Calculated properties

With r2SCAN, we obtain for Ga2SiAs2 (Imm2) a density of 4.75 g/cm³, an energy above competing phases of 38 meV/atom and a cohesive energy of 3.54 eV/atom.
Calculations on K₂CuAuI₄ (Fmm2) (compare: mixture) with PBEsol yield a volume in PBEsol of 37.23 Å³ per atom and a formation energy in PBEsol of -0.723 eV per atom.
Calculations on BiPaO₄ (P4/nmm) with r2SCAN yield an electronic permittivity of 6.12, a lowest optical vibration at Γ of 52 cm⁻¹, a highest vibration at Γ, with the longitudinal shift of 615 cm⁻¹ and a mean frequency of the polar vibrations of 156 cm⁻¹.
Calculations on BaPtZn4 (P-6m2) with r2SCAN+rVV10 yield a formation energy of -0.36 eV per atom.